At the HSE06 ΔSCF on r²SCAN+rVV10 geometries level, a surface Hf atom (bonded to 4 F and 4 O; 2.2 Å below the adsorbate-free surface's top heavy atom) beside intact adsorbed EtSH on fluorinated monoclinic HfO2(-111) surface (18.3 F/nm²) (coverage 0.76 per nm²) (remark: its lab check passed, but had no case like this; the surface is metastable, as it has a lower form; a bond of the surface opens; less sure for a transition metal in a compound) shows an EB(Hf 4f7/2) − EB(substrate Hf 4f7/2) of 0.99 eV.